monoclinic Lu5Ru2O12 (lutetium ruthenium oxide) in C2/m, monoclinic, (11-1) surface, top layer Lu, then 2 O
functional: r²SCAN
outer atoms move out from slab middle (Lu): -0.20 Å

NaCl-type BaO, C atom occupying an O lattice site
functional: r2SCAN with HSE06 band edges
remark: further charges may be stable
zero phonon line (hole capture at charge +3): 2.38 eV
relaxation energy (hole capture at charge +3): 2.34 eV

rhombohedral HgGa4P4Se(0001) slab in R3m, rhombohedral, top layer half a layer of Hg, then Se
functional: r²SCAN
work function: 4.8 eV

double perovskite Ca2FeOsO6(10-1) slab, top layer half a layer of O, then half a layer of O, O, Ca2FeOs, O, 2 O, 2 O and O
functional: r2SCAN+U
moment within spheres of topmost atoms (Fe): 3.17 μB
moment within spheres of topmost atoms (Os): 0.66 μB

alpha-Ta5Si3 in I4/mcm, dilute Se solute
functional: r²SCAN
remark: it replaces Si
heat of solution at saturation: 1.95 eV
change of volume: 1.4 Å³ per solute atom

cubic ordered In0.875Al0.125P in F-43m, cubic, neutral In vacancy defect, site 4a at 0 0 0, In-rich
functional: r2SCAN+rVV10
unrelaxed formation energy: 5.07 eV

3C-GaP, H–S complex (H_i–S_P)
functional: HSE
metastable transition level above valence band (+2/+1): 1.13 eV
metastable transition level below conduction band (+2/+1): 1.11 eV
metastable transition level above valence band (+1/0): 0.11 eV
metastable transition level below conduction band (+1/0): 2.13 eV

tetragonal RbCuO (rubidium copper oxide) in I4/mmm, tetragonal, (110) surface, top layer 2 Rb, then CuO2, from the bulk band edges
functional: HSE
electron affinity: 0.6 eV

monoclinic Ga2O3, Ca–Be complex (Ca_Ga–Be_Ga)
functional: HSE
binding energy (positive if they attract) (Be_Ga(0) + Ca_Ga(0) → Be_Ga–Ca_Ga(0)): 1.20 eV
binding energy (positive if they attract) (Be_Ga(0) + Ca_Ga(-1) → Be_Ga–Ca_Ga(-1)): 0.41 eV
binding energy (positive if they attract) (Be_Ga(-1) + Ca_Ga(-1) → Be_Ga–Ca_Ga(-2)): -0.24 eV

tetragonal Pb9O4Br10(100) slab in P4/n, tetragonal, top layer Br, then Br and Pb and, on the other side, top layer Pb, then 2 Br
functional: r2SCAN+rVV10
mean surface energy: 0.37 J/m²
mean tensile surface stress averaged over directions: 0.1 N/m

orthorhombic AgPdF5 (silver palladium fluoride) in Immm, orthorhombic, (110) surface, top layer half a layer of F, then F and AgPdF2
functional: r²SCAN
tensile surface stress averaged over directions: 1.0 N/m

shandite-type Co3InSnS2, As atom occupying a S lattice site, in the growth that favours it most
functional: r2SCAN with HSE06 band edges
formation energy with Fermi level at valence band top (charge 0): 0.89 eV
formation energy with Fermi level at valence band top (charge -1): 0.89 eV